Calculated properties

When the reaction MoCl5 → MoCl4* + Cl* at a full inhibitor layer of benzotriazole (bound by benzotriazole → C6H4N3* + ½ H2; 5.0 per nm²) on bare TiN(100) surface (supercell area of 1.78 nm²) is calculated with rev-vdW-DF2//r2SCAN+rVV10 (remark: not checked against measurements; from a constrained structure, not a true saddle), the transition-state level, with the zero of energy at the separated reactants is 3.89 eV and the ΔE_TS = E_TS(with inhibitor) − E_TS(without inhibitor), best site on each surface is 8.72 eV.